Computed values

Ta (Im3̄m), W diffusion by exchange with a vacancy, substituting for Ta, as a complex with a vacant Ta site by DFT-r2SCAN => net Bader charge of the W atom in the transition state -0.77 e, magnetic moment of W at the transition state 0.0 μB, saddle-point relaxation volume -9.2 Å^3, shortest W-Ta interatomic distance at the saddle point 2.75 angstrom
polar o-phase (Pca21) ZrO₂ (111) film with 5 layers of metal ions and vacuum on both sides, c is the polar axis, 3 O exchanged for 2 N, 1× per 46 Å² on each surface by r2SCAN+rVV10 (remark: not checked against measurements) => energy of the parent bulk crystal relative to the bulk monoclinic (P21/c) phase 34.8 meV per cation